When Mg₆FeVO₈ (Cmmm, No. 65) is calculated with r2SCAN+U, the average partial charge on magnesium by Bader partitioning is 1.75 e, the average partial charge on iron by Bader partitioning is 1.40 e, the average partial charge on vanadium by Bader partitioning is 1.45 e and the average partial charge on oxygen by Bader partitioning is -1.67 e.
We ran DFT (r2SCAN) on MgCoRhSi (F-43m, No. 216) and found that its average partial charge on magnesium by Bader partitioning is 1.61 e, its average partial charge on cobalt by Bader partitioning is -0.39 e, its average partial charge on rhodium by Bader partitioning is -1.37 e and its average partial charge on silicon by Bader partitioning is 0.15 e.
When Y₁₂Ni₆Bi (Im-3, No. 204) is calculated with DFT (r2SCAN), the average partial charge on nickel by Bader partitioning is -1.92 e and the average partial charge on bismuth by Bader partitioning is -2.06 e.
When ScMn₄Si₂ (P4₂/mnm, No. 136) is calculated with DFT (r2SCAN), the average partial charge on scandium by Bader partitioning is 1.60 e, the average partial charge on manganese by Bader partitioning is 0.16 e and the average partial charge on silicon by Bader partitioning is -1.11 e.
We ran r2SCAN+U on MgAm₂VO₆ (C2/m, No. 12) and found that its average partial charge on magnesium by Bader partitioning is 1.75 e, its average partial charge on americium by Bader partitioning is 2.08 e, its average partial charge on vanadium by Bader partitioning is 2.20 e and its average partial charge on oxygen by Bader partitioning is -1.35 e.
We ran r2SCAN+U on SrLa₂Mn₂O₇ (I4mm, No. 107) and found that its average partial charge on strontium by Bader partitioning is 1.59 e, its average partial charge on lanthanum by Bader partitioning is 2.13 e, its average partial charge on manganese by Bader partitioning is 1.78 e and its average partial charge on oxygen by Bader partitioning is -1.35 e.
We ran DFT (r2SCAN) on VMo₂B₂ (P4/mbm, No. 127) and found that its average partial charge on vanadium by Bader partitioning is 0.95 e, its average partial charge on molybdenum by Bader partitioning is 0.55 e and its average partial charge on boron by Bader partitioning is -1.02 e.
When β-boron suboxide is calculated with DFT (r2SCAN), the average partial charge on boron by Bader partitioning is 0.28 e and the average partial charge on oxygen by Bader partitioning is -1.65 e.
We ran DFT (r2SCAN) on Y2Cu5Zn12 (R-3m) and found that its average partial charge on yttrium by Bader partitioning is 1.66 e, its average partial charge on copper by Bader partitioning is -0.28 e and its average partial charge on zinc by Bader partitioning is -0.16 e.
When Sr₂FeTaO₆ (Fm-3m, No. 225) is calculated with r2SCAN+U, the average partial charge on strontium by Bader partitioning is 1.64 e, the average partial charge on iron by Bader partitioning is 1.97 e, the average partial charge on tantalum by Bader partitioning is 2.97 e and the average partial charge on oxygen by Bader partitioning is -1.37 e.
When C₆H₄Cl₄GaNSTe (P-1, No. 2) is calculated with r2SCAN+rVV10, the average partial charge on chlorine by Bader partitioning is -0.62 e.
When CaY₂Cu₃ (P4/mmm, No. 123) is calculated with DFT (r2SCAN), the average partial charge on calcium by Bader partitioning is 1.29 e, the average partial charge on yttrium by Bader partitioning is 1.51 e and the average partial charge on copper by Bader partitioning is -1.43 e.
We ran r2SCAN+rVV10 on C₁₂H₆N₂O₉Re₂ (P-1, No. 2) and found that its average partial charge on rhenium by Bader partitioning is 1.21 e, its average partial charge on carbon by Bader partitioning is 0.81 e, its average partial charge on oxygen by Bader partitioning is -1.19 e, its average partial charge on nitrogen by Bader partitioning is -1.28 e and its average partial charge on hydrogen by Bader partitioning is 0.19 e.
When Tb₆NiBr₁₀ (P-1, No. 2) is calculated with r2SCAN+rVV10, the average partial charge on terbium by Bader partitioning is 1.67 e, the average partial charge on nickel by Bader partitioning is -2.65 e and the average partial charge on bromine by Bader partitioning is -0.74 e.
When Cs2SnAs2Te6 (P-3) is calculated with r2SCAN+rVV10, the average partial charge on cesium by Bader partitioning is 0.77 e, the average partial charge on tin by Bader partitioning is 0.92 e, the average partial charge on arsenic by Bader partitioning is 0.04 e and the average partial charge on tellurium by Bader partitioning is -0.42 e.
We ran DFT (r2SCAN) on barium chlorovanadate apatite and found that its average partial charge on barium by Bader partitioning is 1.64 e, its average partial charge on vanadium by Bader partitioning is 2.22 e, its average partial charge on oxygen by Bader partitioning is -1.17 e and its average partial charge on chlorine by Bader partitioning is -0.82 e.
We ran DFT (r2SCAN) on Sr₃Ca₇ (C2/m, No. 12) and found that its average partial charge on strontium by Bader partitioning is 0.84 e and its average partial charge on calcium by Bader partitioning is -0.36 e.
We ran r2SCAN+rVV10 on KIn2AcBr6 (R3) and found that its average partial charge on potassium by Bader partitioning is 0.85 e, its average partial charge on indium by Bader partitioning is 0.73 e, its average partial charge on actinium by Bader partitioning is 2.16 e and its average partial charge on bromine by Bader partitioning is -0.75 e.
When RhPtIn (P6₃/mmc, No. 194) is calculated with DFT (r2SCAN), the average partial charge on rhodium by Bader partitioning is -0.35 e, the average partial charge on platinum by Bader partitioning is -0.53 e and the average partial charge on indium by Bader partitioning is 0.88 e.
We ran DFT (r2SCAN) on LaPd₃Sn₂ (C2/m, No. 12) and found that its average partial charge on lanthanum by Bader partitioning is 1.58 e, its average partial charge on palladium by Bader partitioning is -0.65 e and its average partial charge on tin by Bader partitioning is 0.19 e.
We ran r2SCAN+rVV10 on CsNaBaBr₄ (P2₁/m, No. 11) and found that its average partial charge on cesium by Bader partitioning is 0.86 e, its average partial charge on sodium by Bader partitioning is 0.85 e, its average partial charge on barium by Bader partitioning is 1.57 e and its average partial charge on bromine by Bader partitioning is -0.82 e.
We ran DFT (r2SCAN) on SrIrAl₂ (Cmcm, No. 63) and found that its average partial charge on strontium by Bader partitioning is 1.35 e, its average partial charge on iridium by Bader partitioning is -4.19 e and its average partial charge on aluminum by Bader partitioning is 1.42 e.
We ran DFT (r2SCAN) on Co₅NiGa₆ (Cmmm, No. 65) and found that its average partial charge on cobalt by Bader partitioning is -0.31 e, its average partial charge on nickel by Bader partitioning is -0.38 e and its average partial charge on gallium by Bader partitioning is 0.32 e.
We ran DFT (r2SCAN) on CuAu-I-type MnPd and found that its average partial charge on manganese by Bader partitioning is 0.77 e and its average partial charge on palladium by Bader partitioning is -0.77 e.